Compound, Symmetry, System, Method, Remark, Result, experiment
ordered Sn0.5Ge0.5O2, "Cm, #8", -, r2SCAN, -, computed smallest direct gap 2.135 eV, -
orthorhombic CaTiO3, Pnma, -, HSE06, -, computed band gap 4.0 eV, "band gap = 3.49 eV (perovskite, commercial sample)"
ordered Sn0.2Ge0.8S0.6Te0.4, "R3m, #160", -, PBEsol, doubtful: the gap is so narrow that the bands may be inverted, electron effective mass 0.13 electron masses, -
Pr2O2Se, "P-3m1, #164", using the Pr2O2S cell parameters, PBEsol, -, mean distance to the nearest neighbour 2.427 Å; mean distance from the Se site to its 6 nearest neighbours 2.943 Å, -
Ag2ZnSiTe4, "I-42m, #121", -, HSE06, -, computed band gap 0.9 eV, -
UAl3, Pm-3m, +2.25% uniaxial strain along [001], r2SCAN, not the ground state; doubtful; without LO-TO splitting, highest zone-center phonon 268 cm⁻¹, -
VWS3Se, "P3m1, #156", at 2 GPa, rVV10, -, magnetic moment 0.1 μB per atom, -
CsOsF6, "R-3m, #166", +0.5% strain applied along the [1-100] axis, HSE06, doubtful, electron effective mass 6.13 electron masses, -
AgNiS2, "P63/mmc, #194", "biaxial ε∥ = +0.75%, (0001) plane", MS2, -, density of states within about 0.2 eV of the Fermi level 0.636 states/eV per atom, -
GaAl3P3Bi, "R3m, #160", -, LDA, -, elastic constant C33 143.4 GPa; elastic constant C44 37.25 GPa; Poisson's ratio (Hill average) 0.263; longitudinal speed of sound in a polycrystal 5.565 km/s; transverse speed of sound in a polycrystal 3.158 km/s; elastic Debye temperature 371.6 K, -
B3AlNP3, "Amm2, #38", -, r2SCAN, -, longitudinal speed of sound in a polycrystal 10.88 km/s; transverse speed of sound in a polycrystal 6.827 km/s; elastic Debye temperature 984.2 K, -
RbMgCuTe2, I-4m2, +1% uniaxial strain along [110], OFR2, -, electron effective mass 0.19 electron masses, -